Simulation summary

* a-GaZnO (Ga:Zn = 5:1), O atom (bonded to 2 Ga and 1 Zn; 3.86 Å from the defect) at an O vacancy holding two H (charge 0; as two H on metals; the missing O was bonded to 3 Ga; nearest metals Ga at 1.8 Å, Ga at 2.1 Å, Ga at 2.2 Å, Ga at 3.1 Å and Zn at 3.4 Å): r²SCAN (remark: not checked against measurements; a learned potential made the glass; with the core hole its sign may differ) initial-state O 1s core-level shift (CLS) from the mean O binding energy in the defect-free film -0.40 eV, defect-induced initial-state shift in the O 1s binding energy of the same atom -0.03 eV
* amorphous In-Ga oxide (In:Ga = 1:5), O atom (bonded to 1 In and 2 Ga; 2.99 Å from the defect) at an O vacancy holding one H (charge +1; as H on metal; the missing O was bonded to 3 Ga; nearest metals Ga at 1.9 Å, Ga at 2.2 Å, Ga at 2.5 Å, Ga at 3.4 Å and Ga at 3.4 Å): r²SCAN (remark: not checked against measurements; a learned potential made the glass; includes a lasting rearrangement of the glass; without the cell's charged background, about 0.2 eV higher per unit of positive charge; with the core hole its sign may differ) initial-state O 1s core-level shift (CLS) from the mean O binding energy in the defect-free film -0.18 eV, defect-induced initial-state shift in the O 1s binding energy of the same atom 0.53 eV